DFT results

We ran HISS on Ge on Ga's site near the interface of amorphous Al2O3 on amorphous InGa3Zn2O8 (0.6 Å into the amorphous InGa3Zn2O8 from interface 1, at a site bonded to 4 O) (remark: one site in one model; one charge is only metastable; the glass itself may hold the carrier; the same calculation in HSE06 missed its lab check) and found that its thermodynamic transition level ε(+1/-1) relative to the valence band maximum of amorphous InGa3Zn2O8 is 4.16 eV.
We ran DFT-r2SCAN on interstitial O near the interface of amorphous HfO2 on amorphous InGa3Zn2O8 (2.5 Å into the amorphous HfO2 from interface 1, bonded to 2 Hf + 1 O at charge +2, bonded to 3 Hf + 1 Zn at charge -2) (remark: one site in one model; one charge is only metastable; the glass itself may hold the carrier; the defect moves or rebonds away from this site; the same calculation in HSE06 missed its lab check) and found that its thermodynamic transition level ε(+1/0) relative to the valence band maximum of amorphous InGa3Zn2O8 is 0.36 eV.